Simulation summary

Compound, System, Functional, Remark, Result
Ga in place of Al at the 180° domain wall on (11-20) in wurtzite AlN, "the armchair inversion boundary, charge 0, one defect per 107 Å² of wall, wall moving held flat", r2SCAN on r2SCAN+rVV10 geometries, not checked against measurements, "Eb (wall step through the defect, easier direction) 2.054 eV; energy barrier for the DW to step through the point defect, hard direction of motion 2.054 eV; highest overall energy barrier for domain-wall motion past the defect in the easier direction 2.168 eV; overall energy barrier for the domain wall to pass the defect, harder direction 2.168 eV; energy barrier for moving the defect-free domain wall over the same wall area 2.048 eV"
interstitial proton bonded to oxygen at a (10-10)-oriented 180° domain wall of wurtzite ZnO, "the zigzag inversion boundary IDB*, charge +1, one defect per 101 Å² of wall, wall moving held flat", HSE06 on r2SCAN+rVV10 geometries, "not checked against measurements; the defect partly reverses its neighbours; uncorrected for its images' field, which can attract the wall", "Eb (wall step through the defect, easier direction) 1.014 eV; energy barrier for the DW to step through the point defect, hard direction of motion 1.438 eV; highest overall energy barrier for domain-wall motion past the defect in the easier direction 1.832 eV; overall energy barrier for the domain wall to pass the defect, harder direction 1.833 eV"
Ca-on-Li substitutional defect at the 180° ferroelectric domain wall parallel to (11-20) in R3c LiNbO3, "the Y wall, charge +1, defect at (0.25, 0.25, 0.25) of the non-polar parent's rhombohedral cell, one defect per 82 Å² of wall", HSE06 on r2SCAN+rVV10 geometries, "not checked against measurements; uncorrected for its images' field, which can attract the wall", "Eb (wall step through the defect, easier direction) 0.109 eV; energy barrier for the DW to step through the point defect, hard direction of motion 0.140 eV; highest overall energy barrier for domain-wall motion past the defect in the easier direction 0.249 eV; overall energy barrier for the domain wall to pass the defect, harder direction 0.251 eV"
vacancy of O at the 180° domain wall on (11-20) in R3c LiNbO3, "the Y wall, charge +2, defect at (0.625, 0.875, 0.25) of the non-polar parent's rhombohedral cell, one defect per 82 Å² of wall", PBEsol on r2SCAN+rVV10 geometries, "not checked against measurements; uncorrected for its images' field, which can attract the wall", "Eb (wall step through the defect, easier direction) 0.138 eV; energy barrier for the DW to step through the point defect, hard direction of motion 0.256 eV; highest overall energy barrier for domain-wall motion past the defect in the easier direction 0.318 eV; overall energy barrier for the domain wall to pass the defect, harder direction 0.342 eV"
La_Zr at the 180° domain wall on (100) in polar orthorhombic ZrO2 (space group Pca2_1), "with the tetragonal pattern reversed and the polar layers in register, charge -1, defect at (0, 0, 0) of the non-polar parent's cell, one defect per 51 Å² of wall, wall moving with oxygen crossing the cation plane", HSE06 on r2SCAN+rVV10 geometries, "not checked against measurements; uncorrected for its images' field, which can attract the wall", "Eb (wall step through the defect, easier direction) 0.033 eV; energy barrier for the DW to step through the point defect, hard direction of motion 0.303 eV; highest overall energy barrier for domain-wall motion past the defect in the easier direction 0.451 eV; overall energy barrier for the domain wall to pass the defect, harder direction 0.518 eV"
oxygen vacancy located in the (100) 180° domain wall of tetragonal BaTiO3, "with a and b clamped to SrTiO3, charge +2, defect at (0.5, 0.5, 0) of the non-polar parent's cell, one defect per 65 Å² of wall, wall moving held flat", r2SCAN+rVV10, "not checked against measurements; the defect partly reverses its neighbours; uncorrected for its images' field, which can attract the wall", "Eb (wall step through the defect, easier direction) 0.158 eV; energy barrier for the DW to step through the point defect, hard direction of motion 0.158 eV; highest overall energy barrier for domain-wall motion past the defect in the easier direction 0.329 eV; overall energy barrier for the domain wall to pass the defect, harder direction 0.330 eV"
wurtzite AlN with Sc replacing Al at the 180° domain wall on (10-10), "the zigzag inversion boundary IDB*, at +4% biaxial strain across the polar axis, charge 0, one defect per 94 Å² of wall, wall moving held flat", HSE06 on r2SCAN+rVV10 geometries, not checked against measurements, "Eb (wall step through the defect, easier direction) 1.846 eV; energy barrier for the DW to step through the point defect, hard direction of motion 2.024 eV; highest overall energy barrier for domain-wall motion past the defect in the easier direction 2.138 eV; overall energy barrier for the domain wall to pass the defect, harder direction 2.145 eV; energy barrier for moving the defect-free domain wall over the same wall area 1.975 eV"
Si in place of Al paired with C in place of N at the 180° domain wall on (10-10) in wurtzite AlN, "the zigzag inversion boundary IDB*, charge 0, defect at (0.333, 0.667, 0) and (0.333, 0.667, -0.5) of the non-polar parent's cell, one defect per 93 Å² of wall, wall moving held flat", HSE06 on r2SCAN+rVV10 geometries, not checked against measurements, "Eb (wall step through the defect, easier direction) 2.342 eV; energy barrier for the DW to step through the point defect, hard direction of motion 3.385 eV; highest overall energy barrier for domain-wall motion past the defect in the easier direction 3.263 eV; overall energy barrier for the domain wall to pass the defect, harder direction 3.938 eV; energy barrier for moving the defect-free domain wall over the same wall area 3.071 eV"